{"compound": "Ti8CN7", "space_group": "Fm-3m", "method": "anisotropic Eliashberg theory in r²SCAN", "anisotropic Eliashberg T_c (r2SCAN, with any spin-orbit correction) [K]": 7.8}
{"compound": "Ti6Ru6AsP5", "space_group": "P-62m", "system": "spin-orbit: if heavy", "method": "anisotropic Eliashberg theory in r²SCAN", "anisotropic Eliashberg T_c (r2SCAN, with any spin-orbit correction) [K]": 29.1}
{"compound": "CaRh2P2", "space_group": "I4/mmm", "system": "spin-orbit: if heavy", "method": "anisotropic Eliashberg theory in r²SCAN", "anisotropic Eliashberg T_c (r2SCAN, with any spin-orbit correction) [K]": 3.3}
{"compound": "NiCu7", "space_group": "Fm-3m", "method": "anisotropic Eliashberg theory in r²SCAN", "anisotropic Eliashberg T_c (r2SCAN, with any spin-orbit correction) [K]": 0.0}
{"compound": "B20 nickel monosilicide", "method": "anisotropic Eliashberg theory in r²SCAN", "anisotropic Eliashberg T_c (r2SCAN, with any spin-orbit correction) [K]": 0.0}
{"compound": "Mg3B5C", "space_group": "P-6m2", "system": "spin-orbit: if heavy", "method": "anisotropic Eliashberg theory in r²SCAN", "anisotropic Eliashberg T_c (r2SCAN, with any spin-orbit correction) [K]": 24.9}
{"compound": "BaAlGe3", "space_group": "I4mm", "system": "spin-orbit: if heavy", "method": "anisotropic Eliashberg theory in r²SCAN", "anisotropic Eliashberg T_c (r2SCAN, with any spin-orbit correction) [K]": 1.8}
{"compound": "Sc6O5N", "space_group": "C2/m", "system": "spin-orbit: if heavy", "method": "anisotropic Eliashberg theory in r²SCAN", "anisotropic Eliashberg T_c (r2SCAN, with any spin-orbit correction) [K]": 3.5}
{"compound": "V3SiC", "space_group": "Cmcm", "system": "spin-orbit: if heavy", "method": "anisotropic Eliashberg theory in r²SCAN", "anisotropic Eliashberg T_c (r2SCAN, with any spin-orbit correction) [K]": 1.0}
{"compound": "YPd3S4", "space_group": "Pm-3n", "system": "spin-orbit: if heavy", "method": "anisotropic Eliashberg theory in r²SCAN", "anisotropic Eliashberg T_c (r2SCAN, with any spin-orbit correction) [K]": 2.2}
{"compound": "NbBe2C2", "space_group": "P-3m1", "system": "spin-orbit: if heavy", "method": "anisotropic Eliashberg theory in r²SCAN", "anisotropic Eliashberg T_c (r2SCAN, with any spin-orbit correction) [K]": 6.0}
{"compound": "ScV2MoC3H", "space_group": "R3m", "method": "anisotropic Eliashberg theory in r²SCAN", "anisotropic Eliashberg T_c (r2SCAN, with any spin-orbit correction) [K]": 19.5}
{"compound": "La2ZnO2", "space_group": "I4/mmm", "method": "anisotropic Eliashberg theory in r²SCAN", "anisotropic Eliashberg T_c (r2SCAN, with any spin-orbit correction) [K]": 6.3}
{"compound": "Ti2Nb2C3Cl2", "space_group": "R-3m", "method": "anisotropic Eliashberg theory in r²SCAN", "anisotropic Eliashberg T_c (r2SCAN, with any spin-orbit correction) [K]": 9.9}
{"compound": "YZr2N3", "space_group": "P4/nmm", "system": "spin-orbit: if heavy", "method": "anisotropic Eliashberg theory in r²SCAN", "anisotropic Eliashberg T_c (r2SCAN, with any spin-orbit correction) [K]": 13.0}
{"compound": "Al3B8", "space_group": "P6/mmm", "system": "spin-orbit: if heavy", "method": "anisotropic Eliashberg theory in r²SCAN", "anisotropic Eliashberg T_c (r2SCAN, with any spin-orbit correction) [K]": 4.8}
{"compound": "CaNb2CN2", "space_group": "R-3m", "method": "anisotropic Eliashberg theory in r²SCAN", "anisotropic Eliashberg T_c (r2SCAN, with any spin-orbit correction) [K]": 0.0}
{"compound": "In3Se4", "space_group": "Fd-3m", "system": "spin-orbit: if heavy", "method": "anisotropic Eliashberg theory in r²SCAN", "anisotropic Eliashberg T_c (r2SCAN, with any spin-orbit correction) [K]": 5.0}
{"compound": "TiNb6MoC8", "space_group": "Fm-3m", "system": "spin-orbit: if heavy", "method": "anisotropic Eliashberg theory in r²SCAN", "anisotropic Eliashberg T_c (r2SCAN, with any spin-orbit correction) [K]": 11.4}
{"compound": "Tc5Si3", "space_group": "I4/mcm", "system": "spin-orbit: if heavy", "method": "anisotropic Eliashberg theory in r²SCAN", "anisotropic Eliashberg T_c (r2SCAN, with any spin-orbit correction) [K]": 12.1}
{"compound": "LiNbB4", "space_group": "Immm", "system": "spin-orbit: if heavy", "method": "anisotropic Eliashberg theory in r²SCAN", "anisotropic Eliashberg T_c (r2SCAN, with any spin-orbit correction) [K]": 1.8}
{"compound": "hexagonal vanadium disilicide", "system": "spin-orbit: if heavy", "method": "anisotropic Eliashberg theory in r²SCAN", "anisotropic Eliashberg T_c (r2SCAN, with any spin-orbit correction) [K]": 0.8}
{"compound": "fcc silver", "method": "anisotropic Eliashberg theory in r²SCAN", "anisotropic Eliashberg T_c (r2SCAN, with any spin-orbit correction) [K]": 0.0}
{"compound": "YSi3", "space_group": "I4/mmm", "method": "anisotropic Eliashberg theory in r²SCAN", "anisotropic Eliashberg T_c (r2SCAN, with any spin-orbit correction) [K]": 3.7}